{"formula": "rhombohedral Rb4ZnSb2", "sg": "#166", "xc": "r2SCAN+rVV10", "modulus of rigidity (G) [GPa]": 5.1, "elastic modulus (E) [GPa]": 13.6, "ν": 0.33, "mass density [g/cc]": 3.33, "bulk modulus [GPa]": 13.0, "universal anisotropy": 2.5}